* Si(100)-(2×1), with one H on each dimer atom, band of the Ru-C stretch of CH bonded to two C and Ru (the higher in wavenumber of 2 such; one mode per cell) at the reacting site after the step Si-H* + RuCp2 → Si-Ru(C5H5)* + CpH, 1.2 nm² cell: rev-vdW-DF2 (remark: not checked against measurements; the product may have lower forms) per-cell infrared absorption intensity for light polarized normal to the surface 0.1 km/mol
* α-cristobalite SiO2(101) with 4.9 NH2 per nm², C atom (in C4H10AlO; bonded to 3 H and Al) of the adsorbed product of the step N-H* + AlMe2(OiPr) → N-AlMe(OiPr)* + CH4, coverage 0.61 per nm²: r²SCAN ΔSCF on r²SCAN+rVV10 geometries (remark: its lab check passed, but had no case like this; one of several forms of this termination; the surface is metastable, as it has a lower form; the product may have lower forms) C 1s core-level binding energy (CLBE, from the surface's pre-adsorption vacuum level, aligned to one measured peak) 287.85 eV
* chlorine diffusion along the Σ5 (210)[001] symmetric tilt grain boundary in fcc rhodium: r2SCAN (remark: this method missed its lab check) migration energy of the Cl–vacancy pair on Rh sites along [001] 1.30 eV, migration energy of the Cl–vacancy pair on Rh sites along [1-20] 1.77 eV, energy barrier for Cl interstitial or interstitialcy migration along [001] 0.38 eV, energy barrier for Cl interstitial or interstitialcy migration along [1-20] 1.12 eV
* P21/c monoclinic phase of Hf₀.₅Zr₀.₅O₂ with Eu dopants at 12.5% of cation sites and charge-neutralizing O vacancies at 3.12% of sites, 0 GPa, Hf₁₄Zr₁₄Eu₄O₆₂ quasirandom supercell, single configuration: r2SCAN (remark: not checked against measurements) total energy difference with respect to the polar Pca2_1 polymorph -25.3 meV per formula unit